Task: estimate the DFT (PBEsol) result for IrLiSi4 (space group I4/mcm).
Answer: electron-phonon resistivity at 300 K along the direction of highest conductivity 12.19 micro-ohm cm, ρ_max/ρ_min over crystal directions 3.62, phonon contribution to the electrical resistivity at 77 K (Ziman formula) 1.58 micro-ohm cm, temperature coefficient of the phonon-limited resistivity at 300 K 0.44 % per K, electron momentum relaxation time at 300 K (Drude model) 36.7 fs and ħω_p (PBEsol) 2.38 eV

Q: What does the learned potential PET-MAD, at its own relaxed structure and not DFT's give for Zr2SI2 (space group P-3m1)?
A: The volume V after geometry optimisation with a machine-learned force field is 26.97 Å³ per atom, the formation energy from a machine learning potential at its own optimized geometries is -1.344 eV per atom and the energy relative to competing phases from a machine-learning potential at its own optimized geometries is 33 meV per atom.

Q: What does r2SCAN meta-GGA give for SnHgTl2S4 (space group I-42m)?
A: The calculated minimum vertical gap between the valence and conduction bands is 1.34 eV.

Q: What does r2SCAN meta-GGA give for PdZrP (space group Pnma)?
A: The magnetic moment per atom is 0.00 Bohr magnetons per atom.

Task: estimate the r2SCAN, from the optical spectrum result for Pt2Lu (space group Fd-3m).
Answer: Drude plasma frequency 4.09 eV

Q: What does rev-vdW-DF2 give for Hf2AsTe4Br (space group Pm)?
A: The volumetric mass density is 7.73 g/cm^3 and the N(EF) is 0.272 per eV per atom.

Q: What does r2SCAN meta-GGA give for NaAs3F10 (space group P63)?
A: The high-frequency dielectric constant ε∞ is 2.24, the frequency of the lowest-lying optic mode at the zone centre is 41 1/cm, the wavenumber of the highest vibrational mode at the Brillouin zone center with TO–LO splitting is 684 1/cm and the average polar-mode frequency ⟨ω⟩ is 102 1/cm.

Q: What does HSE06+D3 give for GaH4N (space group Amm2)?
A: The cell volume per atom is 9.9 Å³ per atom.

Q: What does r2SCAN+rVV10 give for RbMo2SbO8 (space group Cc)?
A: The formation energy from the elements is -2.05 eV per atom.

Task: estimate the r2SCAN+rVV10 result for rock-salt MgSe (space group Fm-3m).
Answer: cell volume per atom 20.3 Å³ per atom

Task: estimate the Boltzmann equation in PET-MAD, on a structure that the potential relaxed and DFT didn't result for CdHg2Te2I2 (space group I212121) (temperature: 300).
Answer: coherence (tunnelling) conductivity normalised to total κL at 300 K (BTE, MLIP force constants) 33 %, four-phonon scattering fraction for heat-carrying phonons at 300 K (BTE, MLIP) 24 % and phonon MFP at 50% of cumulative κL at 300 K from the Boltzmann transport equation with an MLIP 14.7 nm

Q: What does a calculation of effective masses (r2SCAN on HSE06's structure, without spin-orbit coupling) give for β-lutetium pyrosilicate?
A: The smallest principal effective mass of holes is 2.18 mₑ, the hole effective mass in the heaviest direction is 6.44 mₑ, the vertical energy spacing from the valence band edge to the next band below is 0.25 eV, the smallest vertical gap to the next band up among states near the conduction band edge is 1.48 eV and the minimum splitting between the top two valence bands near the VBM is 0.08 eV.

Q: What does r2SCAN meta-GGA give for TaLuN2 (space group P-6m2)?
A: The cell volume per atom is 11.5 Å³ per atom.

Q: What does r2SCAN meta-GGA give for NaB2P2 (space group Pmm2)?
A: The CIELAB a* − b* is 37.

Task: estimate the rev-vdW-DF2 result for CsBr2F (space group P4/mmm).
Answer: volumetric mass density 3.95 g/cm^3 and formation energy with respect to competing phases 2 meV per atom

Task: estimate the r2SCAN meta-GGA result for Ir2NbGa (space group I4/mmm).
Answer: magnetic moment per atom 0.00 Bohr magnetons per atom

Task: estimate the r2SCAN+rVV10 result for CsGeIBr2 (space group Cmcm).
Answer: formation energy from the elements -1.13 eV per atom

Measurements on PbClF (P4/nmm) find a density of 7.16 g/cm³ (matlockite, calculated from measured cell, X-ray cell).
Q: What does r2SCAN meta-GGA give for matlockite (PbClF) (space group P4/nmm)?
A: The volumetric mass density is 7.09 g/cm^3, the formation energy with respect to competing phases is -42 meV per atom and the cohesion energy is 3.70 eV per atom.

Q: What does r2SCAN meta-GGA give for ZrThBa2O6 (space group P4/mbm)?
A: The volumetric mass density is 6.98 g/cm^3 and the cohesion energy is 6.85 eV per atom.

Task: estimate the DFT-LDA result for PbCd5Ti7O20 (space group P1).
Answer: formation energy from the elements -2.61 eV per atom

Q: What does r2SCAN meta-GGA give for Hf4B2N3 (space group P-3m1)?
A: The magnetic moment per atom is 0.00 Bohr magnetons per atom.

Task: estimate the r2SCAN meta-GGA result for Cs2NaYH6 (space group Fm-3m).
Answer: r2SCAN electronic dielectric constant 3.24

Q: What does r2SCAN+rVV10 give for LiSbS2 (space group Pna21)?
A: The volumetric mass density is 3.90 g/cm^3, the formation energy with respect to competing phases is 14 meV per atom and the cohesion energy is 3.42 eV per atom.

Task: estimate the DFT (PBEsol) result for NbBe2 (space group Fd-3m).
Answer: logarithmically averaged phonon energy ħω_log 27.1 meV and λep⟨(ħω)²⟩ 416 meV²